First-principles data

Formula & Symmetry & System & Theory & Remark & Classical capture barrier from the configuration-coordinate curves (hole capture at charge -2) [eV] \\
\hline
monoclinic HfO2 & P21/c & Li on Hf's site, net spin 0 μB at charge -1 and 1 μB at charge -2, in a metastable form at charge -2 & HISS & one charge is never the lowest (negative U); one vibration describes it poorly; the host also self-traps holes; such barriers missed their lab check, and real ones can be far lower & 0.66 \\